We ran r2SCAN meta-GGA on a (010)-oriented surface of orthorhombic ScVPt2Sn2 [Pmn21, no. 31] (terminated by VPtSn over Pt, from the bulk band edges) and found that its CBM depth below vacuum is 4.30 eV. We ran DD-RSH-CAM on C on O's site in delafossite AgRhO2 [R-3m] (remark: further charges may be stable) and found that its charge-state transition level (0/-1) referenced to the VBM is 1.39 eV, its charge-state transition level (0/-1) under the CBM is 1.03 eV, its charge-state transition level (-1/-2) referenced to the VBM is 1.98 eV and its charge-state transition level (-1/-2) under the CBM is 0.44 eV. When the (10-10) surface of Dy3CoAlS7 [P63] (ending in S over S and Dy) is calculated with r2SCAN meta-GGA, the surface energy σ is 0.79 J/m2. We ran PBE0 on the Be-vacancy pair (Be(Ga)–V(Ga)) in monoclinic gallia (remark: Be_Ga–v_Ga(-4) may not be converged; Be_Ga–v_Ga can rearrange into a lower defect; v_Ga can rearrange into a lower defect) and found that its E_b ((Be(Ga)–V(Ga))′′′′ formed from Be(Ga)′ + V(Ga)′′′, energy cost of separating the pair) is -0.86 eV. We ran r2SCAN with HSE06 band edges on an O-site vacancy in orthorhombic ordered PbZr0.4Ti0.6O3 [Pmm2, no. 25] (Wyck. 2h, x/a = 0.5, y/b = 0.1, z/c = 0.89, allowed chemical potentials that minimize the defect's E_f) (remark: further charges may be stable) and found that its formation energy with the Fermi level at midgap is 0.41 eV. When the (20-1) surface of CaSb2F8 [C2/m] (ending in F over F) is calculated with r2SCAN+rVV10, the surface energy σ is 0.38 J/m2. We ran HSE06 hybrid DFT on the La-Y pair (La(Hf)–Y(Hf)) in m-hafnium dioxide and found that its E_b ((La(Hf)–Y(Hf))′′ formed from La(Hf)′ + Y(Hf)′, energy cost of separating the pair) is -0.15 eV. When a (10-10)-oriented surface of α-germanium(IV) nitride (terminated by 2 Ge over N and, on the other side, terminated by Ge over Ge and 2 N) is calculated with r2SCAN meta-GGA, the surface energy averaged over both terminations is 2.07 J/m2 and the directionally averaged mean tensile surface stress f is -1.1 N/m.